DFT results

Formula, Space group, Case, Theory, Remark, Result
FeSi-type RuSi(001) surface, P2_13, slab thickness = 9.4 Å, RPBE, -, WF 4.47 eV
SnPb3SSe2Te, Pmmm, "neutral Te-on-S antisite, 32-atom cell, from the pure elements", GGA-PBEsol, -, formation energy 0.70 eV
trigonal InGa2P3(11-20) surface, P3m1, slab thickness = 7.9 Å, HSE06@PBE, -, electron affinity (EA) 3.82 eV
NbWS4, -, "neutral sulfur-site vacancy (V_S) (next to 1 Nb and 2 W) in a sheet, 36-atom host supercell", GGA-PBE, -, WF 5.74 eV
orthorhombic TaMoN2, Imm2, -, GGA-PBEsol, -, density of states within about 0.2 eV of the Fermi energy 0.394 states/eV per atom
monoclinic KSbO2(001) surface, C2/c, slab thickness = 11.5 Å, GGA-PBEsol, -, electron affinity (EA) 2.64 eV
TiZrSi4, Pm, -, GGA-PBEsol, -, cell volume per atom 15.1 Å3/atom
beta-SbO2, C2/c, "(001) surface, 9.1 Å film", GGA-PBEsol, -, WF 5.37 eV
NiAl3, Cmmm, "neutral Al vacancy (next to 10 Al and 2 Ni), 32-atom cell, Ni-rich", GGA-PBE, doubtful, formation energy 0.23 eV
SiSSe, -, two-dimensional (2D) nanosheet, HSE06 hybrid DFT, doubtful, IP 6.53 eV
tetragonal Hf2ZrTiO8, I-42m, "neutral hafnium-site vacancy (V_Hf), 24-atom host supercell", PBEsol+U, -, total magnetization of the cell 2 μB; maximum spin magnetic moment on a single atom 0.597 μB
monoclinic Bi3SbTe6, Pm, "two-dimensional (2D) nanosheet, 2-layer slab", PBE+D3(BJ), -, cleavage energy 0.45 J m⁻²
Li3Ag, Fm-3m, "(110) surface, 6.8 Å film", AM05, doubtful, density of states within about 0.2 eV of the Fermi energy 0.389 states/eV per atom
Nowotny–Juza LiZnN(110) surface, -, slab thickness = 6.9 Å, GGA-PBEsol, -, E_surf 1.08 J m⁻²
rhombohedral K4NaCuSb2, R-3m, -, GGA-PBEsol, doubtful, mh* (harmonic average over directions) 1.134 mₑ
HfTi2GeO8, C222, "neutral O vacancy (next to 1 Hf and 2 Ti), 36-atom cell, from the pure elements", GGA-PBEsol, -, formation energy 5.54 eV
Fe2CoPt, Cmcm, "(001) surface, 4.1 Å film", WC, -, density of states within about 0.2 eV of the Fermi energy 0.793 states/eV per atom; spin polarisation of the electronic states near the Fermi level -51.72 %; maximum spin magnetic moment on a single atom 3.131 μB
trigonal GaAl5N6, P31m, "neutral nitrogen-site vacancy (V_N) (site 3 of 3), 36-atom host supercell, chemical potentials taken from the elemental phases", SevenNet-0 (machine-learned potential), -, formation energy 5.29 eV
VP, -, "(10-10) slab, ~8 Å thick, outermost P replaced by As", GGA-PBE, doubtful, magnetization M 0.24 μ_B/atom
tetragonal BiSi2NbO8(100) surface, I-4m2, slab thickness = 10.2 Å, r2SCAN meta-GGA, -, E_surf 0.53 J m⁻²
ilmenite CdSnO3, R-3, "(0001) surface, 9.9 Å film", DFT-LDA, -, IP 6.73 eV
Cs2CaHgF6, Fm-3m, -, WC, -, mh* (harmonic average over directions) 1.630 mₑ; isotropic shear modulus μ (Hill approximation) 20.79 GPa; Young's modulus (Voigt–Reuss–Hill average) 55.39 GPa
monoclinic As4P3I3, Cm, "two-dimensional (2D) nanosheet, 2-layer slab", PBE+D3(BJ), -, mean nearest-neighbour (NN) spacing 2.461 Å; vertical height h between the lowest and highest atoms 13.00 Å; avg. interlayer spacing 7.241 Å
monoclinic TaVO5, P2_1/m, "nitrogen replacing oxygen (N_O) (next to 1 V), 5% N doping", GGA-PBE, -, total magnetization of the cell 1 μB; maximum spin magnetic moment on a single atom 0.377 μB